{"compound": "rutile stannic oxide", "system": "nitrogen replacing oxygen paired with fluorine replacing oxygen, charge +1, spin 1/2, about C2v symmetry, nucleus: Sn with 4 O at 2.01 to 2.05 Å, 1 N at 2.09 Å and 1 F at 2.24 Å, 2.09 Å from the atom with the most spin, mean of 2 alike", "method": "DFT-HSE06", "remark": "the isotropic part lacks core polarization", "principal ¹¹⁹Sn hyperfine coupling constant of smallest magnitude [MHz]": 419, "¹¹⁹Sn hyperfine A-tensor eigenvalue with the second-largest absolute value [MHz]": 420, "principal ¹¹⁹Sn hyperfine coupling constant of largest magnitude [MHz]": 450}